DFT results

[HSE06] H interstitial near the polar-face interfaces of SiO2 on 4H-SiC, model 3, 1.2 Å deep in amorphous SiO2, counted from interface 1 (Si face (0001) of 4H-SiC), coordinated by 1 C at charge +1, by 1 Si at charge -1 (remark: one site in one model; this method missed its lab check): ε_vert(+1 → 0) − E_VBM of 4H-SiC = 2.43 eV, E_rel (q: +1 → 0, after the vertical transition) = 0.67 eV, ε_vert(0 → +1) − E_VBM of 4H-SiC = 0.87 eV, E_rel (q: 0 → +1, after the vertical transition) = 0.89 eV, configuration coordinate displacement ΔQ for the +1/0 transition = 1.9 amu^½ Å
[HSE06] a C vacancy near the interface of Al2O3 on 4H-SiC(0001), 5.9 Å into the 4H-SiC from interface 2, the C face, (000-1), of 4H-SiC against Al2O3, at a site bonded to 4 Si (remark: one site in one model; a metastable level; this method missed its lab check; includes rebonding): ε_vert(0 → -1) − E_VBM of 4H-SiC = 3.36 eV, E_rel (q: 0 → -1, after the vertical transition) = 0.51 eV, ε_vert(-1 → 0) − E_VBM of 4H-SiC = 2.11 eV, E_rel (q: -1 → 0, after the vertical transition) = 0.74 eV, configuration coordinate displacement ΔQ for the 0/-1 transition = 2.2 amu^½ Å